Computed values

When GaP (F-43m) is measured, the Poisson's ratio is 0.31 (single crystal), the longitudinal speed of sound is 6.32 km/s (298 K), the transverse speed of sound is 3.75 km/s and the Debye temperature is 450 K (zincblende). PBE+D3(BJ) predicts that zinc-blende gallium phosphide (F-43m, No. 216) has a Poisson's ratio (Hill average) of 0.256, a longitudinal speed of sound in a polycrystal of 6.151 km/s, a transverse speed of sound in a polycrystal of 3.525 km/s and an elastic Debye temperature of 424.9 K.
PBEsol predicts that cubic perovskite SrNbO3 has a Poisson's ratio (Hill average) of 0.302, a longitudinal speed of sound in a polycrystal of 7.225 km/s, a transverse speed of sound in a polycrystal of 3.848 km/s and an elastic Debye temperature of 544.7 K.
In experiments on Ba (Im-3m), the Poisson's ratio is 0.28 (bcc, polycrystal, derived from measured elastic moduli). r2SCAN predicts that barium (Im-3m, No. 229) has a Poisson's ratio (Hill average) of 0.209.
In the lab, Mo (Im-3m) shows a Poisson's ratio of 0.32, a longitudinal speed of sound of 6250 m/s (bcc), a transverse speed of sound of 3.35 km/s (bcc) and a Debye temperature of 380 K (approximate value). PBE predicts that Mo (Im-3m) has a Poisson's ratio (Hill average) of 0.306, a longitudinal speed of sound in a polycrystal of 6.402 km/s, a transverse speed of sound in a polycrystal of 3.383 km/s and an elastic Debye temperature of 448.8 K.